[LDA on r2SCAN+rVV10 geometries] metal-ferroelectric-metal stack of (111)-oriented Pca2_1 Hf0.5Zr0.5O2 and Ir(111) electrodes at zero bias, 6 cation planes thick, ordered alloy, fcc Ir strained to fit the film, abrupt single-domain model, polarization counted from cubic fluorite, polarized from bottom to top, with one O vacancy just above cation plane 5 from the bottom (by its place in the cubic fluorite), on a site that is fourfold in the bulk, one per 45 Å², neutral cell (remark: not checked against measurements): uncorrected vacancy formation energy referenced to O2 at 0 K = 5.86 eV